N at the Ir(111)/β-Si₃N₄(0001) coincidence interface, 1.60 nm² of interface per solute atom, surface cell ratio 25:3, relative rotation 30°, residual Si₃N₄ strain 3.2% / 3.2% | PBEsol (remark: the same calculation in r2SCAN missed its lab check; an idealized interface, with no sites tried inside the Si3N4; may include a gain of the host's own; the fracture surfaces are metastable; includes a transfer of charge that parted faces wouldn't have) | Rice-Wang change in work of separation per solute atom, solute on the Si₃N₄ fracture surface (negative if embrittling): 1.24 eV
Ti at the coherently matched interface of an h-BN bilayer with Cu(111), 0.66 nm² of interface per solute atom, surface cell ratio 1:1, relative rotation 0°, residual BN strain 0.7% / 0.7% | r2SCAN+rVV10 (remark: the same calculation in r2SCAN missed its lab check; an idealized interface, with no sites tried inside the BN; includes a transfer of charge that parted faces wouldn't have) | Rice-Wang change in work of separation per solute atom, solute on the BN fracture surface (negative if embrittling): 3.83 eV | change in Griffith work of interfacial separation due to the solute, per unit area, solute on the BN free surface after cleavage: 0.93 J/m²
Ru-segregated Mo(110)/3C-SiC(111) coincidence interface, Si-terminated, 0.84 nm² of interface per solute atom, surface cell ratio 6:5, relative rotation 19.5°, residual SiC strain 2.3% / 0.2% | PBEsol (remark: the same calculation in r2SCAN missed its lab check; an idealized interface, with no sites tried inside the SiC; includes a transfer of charge that parted faces wouldn't have) | Rice-Wang change in work of separation per solute atom, solute on the SiC fracture surface (negative if embrittling): 0.31 eV
W replacing Al at the coincidence heterointerface of Al₃Sc(111) and the Ta-terminated (0001) face of WC-prototype TaN, 0.87 nm² of interface per solute atom, surface cell ratio 1:4, relative rotation 0°, residual TaN strain -1.6% / -1.6% | RPBE (remark: the same calculation in r2SCAN missed its lab check; an idealized interface, with no sites tried inside the TaN; the conductor would break within itself first) | Rice-Wang change in work of separation per solute atom, solute on the TaN fracture surface (negative if embrittling): 1.59 eV
Ru substituting for Si at the Σ5 (310)[001] symmetric tilt grain boundary in fluorite NiSi2, one solute atom per 0.92 nm² | PBEsol (remark: not checked against measurements; may depend strongly on the coverage; the fracture surfaces are metastable; the cut leaves faces that lie above the crystal's plain ones) | free-surface minus interface segregation energy per solute atom (Rice-Wang, negative = embrittling), with the solute at its as-cleaved surface site: 1.20 eV
P in place of Mo at the coincidence heterointerface of tetragonal MoSi₂(110) and O-terminated trigonal α-quartz SiO₂(0001), 1.59 nm² of interface per solute atom, surface cell ratio 9:7, relative rotation 19°, residual SiO₂ strain 4.4% / 4% | PBEsol (remark: the same calculation in r2SCAN missed its lab check; an idealized interface, with no sites tried inside the SiO2; the partner has distorted; the conductor would break within itself first; the fracture surfaces are metastable; the bare oxygen-rich face may have a lower form) | Rice-Wang change in work of separation per solute atom, solute on the MoSi₂ fracture surface (negative if embrittling): -0.82 eV
In segregated to the coincidence interface between Cu(111) and Al-terminated wurtzite AlN(0001), 0.72 nm² of interface per solute atom, surface cell ratio 13:9, relative rotation 13.9°, residual AlN strain -2.2% / -2.2% | RPBE (remark: the same calculation in r2SCAN missed its lab check; an idealized interface, with no sites tried inside the AlN; the conductor would break within itself first) | change in ideal work of separation per segregant atom, Rice-Wang thermodynamic model, segregant on the Cu fracture surface (negative if embrittling): -0.78 eV
Co substituting for Al at the Σ3 (111)[1-10] symmetric tilt grain boundary in CsCl-type IrAl, one solute atom per 0.62 nm² | RPBE (remark: not checked against measurements; the fracture surfaces are metastable) | free-surface minus interface segregation energy per solute atom (Rice-Wang, negative = embrittling), with the solute at its as-cleaved surface site: 0.36 eV
Si at the Ta-terminated Cu(111)/B1-TaN(111) coincidence interface, 0.72 nm² of interface per solute atom, surface cell ratio 13:9, relative rotation 13.9°, residual TaN strain -2.3% / -2.3% | PBEsol (remark: the same calculation in r2SCAN missed its lab check; an idealized interface, with no sites tried inside the TaN; the partner has distorted; the conductor would break within itself first) | change in ideal work of separation per segregant atom, Rice-Wang thermodynamic model, segregant on the Cu fracture surface (negative if embrittling): 0.16 eV
interstitial H at the coincidence interface of Al3Sc(111) with N-terminated wurtzite AlN(000-1), one solute atom per 1.16 nm², matched at 4:13 surface cells, rotated by 13.9°, AlN strained by 3.2% and 3.2% | RPBE (remark: the same calculation in r2SCAN missed its lab check; an idealized interface, with no sites tried inside the AlN; on the faces it's nearly two separate defects; the conductor would break within itself first; the fracture surfaces are metastable; includes a transfer of charge that parted faces wouldn't have) | Rice-Wang change in work of separation per solute atom, solute on the AlN fracture surface (negative if embrittling): -2.12 eV
Al-site Sn at the [11̄0] symmetric tilt Σ3 (111) grain boundary in CsCl-type RuAl, solute coverage of one atom per 0.62 nm² | r2SCAN (remark: not checked against measurements; the fracture surfaces are metastable) | change in ideal work of separation per segregant atom, Rice-Wang thermodynamic model, segregant at its most favourable site on either fracture surface (negative if embrittling): -1.32 eV | change in work of separation per unit area (solute at its most stable site on either fracture surface): -0.34 J/m² | E(solute at its most stable site on either fracture surface) − E(solute substituted in bulk RuAl): -1.61 eV
Au at the coincidence interface of Ru(0001) with Ti-terminated TiN(111), one solute atom per 1.01 nm², matched at 16:13 surface cells, rotated by 13.9°, TiN strained by 0.3% and 0.3% | r2SCAN (remark: this method missed its lab check; an idealized interface, with no sites tried inside the TiN; the conductor would break within itself first) | Rice-Wang change in work of separation per solute atom, solute on the TiN fracture surface (negative if embrittling): -1.28 eV | change in Griffith work of interfacial separation due to the solute, per unit area, solute on the TiN free surface after cleavage: -0.20 J/m²
Ta_Si substitution at the CSL Σ5 (310)[001] symmetric tilt boundary in CaF2-structured CoSi₂, solute coverage of one atom per 0.89 nm² | r2SCAN (remark: not checked against measurements; the fracture surfaces are metastable; the host has moments that may be an artifact) | free-surface minus interface segregation energy per solute atom (Rice-Wang, negative = embrittling), with the solute at its as-cleaved surface site: 0.86 eV | W_sep(segregated) − W_sep(clean), as-cleaved solute position: 0.15 J/m² | energy to transfer the solute from a substitutional site in bulk CoSi₂ to the free-surface site where cleavage leaves it: -0.44 eV
Al at the Σ9 (114)[1-10] symmetric tilt grain boundary in bcc W, one solute atom per 0.85 nm² | PBEsol (remark: only its sign in r2SCAN was checked against measurements) | change in ideal work of separation per segregant atom, Rice-Wang thermodynamic model, segregant at its most favourable site on either fracture surface (negative if embrittling): -1.33 eV
W substituting for Ni at the Σ5 (210)[001] symmetric tilt grain boundary in NiAl with the CsCl structure, solute coverage of one atom per 0.73 nm² | r2SCAN (remark: not checked against measurements; the host has moments that may be an artifact) | free-surface minus interface segregation energy per solute atom (Rice-Wang, negative = embrittling), with the solute at its as-cleaved surface site: 0.40 eV | W_sep(segregated) − W_sep(clean), as-cleaved solute position: 0.09 J/m² | energy to transfer the solute from a substitutional site in bulk NiAl to the free-surface site where cleavage leaves it: 0.04 eV
Zn segregant at the N-terminated Rh(111)/TiN(111) coincidence interface, 1.00 nm² of interface per solute atom, surface cell ratio 16:13, relative rotation 13.9°, residual TiN strain -0.4% / -0.4% | r2SCAN (remark: this method missed its lab check; an idealized interface, with no sites tried inside the TiN; the host has moments that may be an artifact) | change in ideal work of separation per segregant atom, Rice-Wang thermodynamic model, segregant on the Rh fracture surface (negative if embrittling): -0.21 eV | change in the Griffith work of interfacial separation due to the solute (solute on the Rh fracture surface): -0.03 J/m²